{"compound": "Ti2Co2In", "space_group": "No. 71", "method": "DFT-r2SCAN", "Néel temperature [K]": 175}
{"compound": "Y2FeNi", "space_group": "Amm2", "method": "r2SCAN with spin–orbit coupling", "orbital moment per Fe atom (M ∥ c) [μ_B]": 0.051, "Fe orbital moment for magnetization along the b axis [μ_B]": 0.046}
{"compound": "orthorhombic-I HfO2", "space_group": "Pbca", "system": "Er on Hf's site, in the growth that favours it most", "method": "r2SCAN with HSE06 band edges", "ΔE_f(q = 0) with the Fermi energy at the VBM [eV]": 1.80, "ΔE_f(q = -1) with the Fermi energy at the VBM [eV]": 2.65}
{"compound": "Ba3Sr2Ir", "space_group": "No. 15", "method": "r2SCAN+rVV10", "Ir NQCC (absolute value) [MHz]": 208, "max. NQR freq. (Ir) [MHz]": 113}
{"compound": "TiP3TeO12", "space_group": "R3c", "method": "DFT-r2SCAN", "compression modulus [GPa]": 80}
{"compound": "MnNbTe4", "space_group": "No. 10", "method": "r2SCAN with spin–orbit coupling", "Mn orbital moment for magnetization along the b axis [μ_B]": 0.054, "orbital moment μ_L of Mn with magnetisation parallel to [403] [μ_B]": 0.055, "orbital moment μ_L of Nb with magnetisation parallel to [403] [μ_B]": -0.019}
{"compound": "BaCaGaF7", "space_group": "No. 13", "system": "holes in the valence band", "method": "HSE06 with spin–orbit coupling", "remark": "The holes are so heavy that they may hop rather than move in bands, which the calculation assumes", "S (600 K, doping 1e+18 cm⁻³) [uV/K]": 782, "S (600 K, doping 1e+19 cm⁻³) [uV/K]": 583, "S (600 K, doping 1e+20 cm⁻³) [uV/K]": 384, "S (600 K, doping 1e+21 cm⁻³) [uV/K]": 183}
{"compound": "ZrFeRhSi2", "space_group": "No. 119", "method": "r2SCAN with spin–orbit coupling", "Zr orbital moment for magnetization along [1 0 0.03] [μ_B]": -0.006, "Fe orbital moment for magnetization along [1 0 0.03] [μ_B]": 0.061}